Crystal	Symmetry	Theory	Remark	Static k value (at 0 K)
CdHfO3	R3c	DFT (LDA)	not checked against measurements	24
orthorhombic LaLuO3	-	DFT (LDA)	-	29
orthorhombic CaZrO3	Pnma	DFT (LDA)	-	36
barium zirconium oxide (BaZrO3)	I4/mcm	DFT (LDA)	-	47
BaCeO3	Pnma	DFT (LDA)	-	26
praseodymium aluminum oxide (PrAlO3)	R-3c	DFT (LDA)	-	23